{"formula": "clean α-Al2O3(0001)", "case": "surface Al atom (bonded to 6 O; 0.7 Å below the adsorbate-free surface's top heavy atom) beside reacted HCOOH (split into CHO2 (on Al) and H (on O)), 0.73 nm⁻² coverage", "xc": "PBEsol ΔSCF on r2SCAN+rVV10 geometries", "remark": "its calibration, in a metal, may not carry over; other products may be lower", "core-level Al 2p3/2 binding energy (from the vacuum level of the adsorbate-free surface, calibrated to one measured line) [eV]": 78.56}